DFT results

Compound, Space group, Theory, Magnetic moment [μB per atom]
Y2IrAu, Fm-3m, GGA-PBE, 0.00
NbN, F-43m, r²SCAN, 0.00
CaPb4Se5, "I4/m, no. 87", r²SCAN+rVV10, 0.00
Li2SrCdAs2, "Pmc2_1, no. 26", r²SCAN, 0.00